Calculated properties

* hydroxylated (101) face of α-cristobalite SiO2 with 4.9 OH nm⁻² present as single silanols, band of the bend of OH bonded to Hf and Si (mixed with the Si-O stretch of OH bonded to Si; bend of OH bonded to Si; the higher in wavenumber of 2 such; 2 modes per cell) at the reacting site before the step Hf-O-H* + HfCl4 → Hf-O-HfCl3* + HCl (earlier: HfCl4 binds at O-H and loses Cl as HCl, then H2O replaces the grafted group's Cl with OH, releasing HCl (three times)), A_cell = 1.6 nm²: r2SCAN+rVV10 (remark: such values missed their lab check in r2SCAN+rVV10) harmonic freq. (intensity-weighted avg.) 1004 cm⁻¹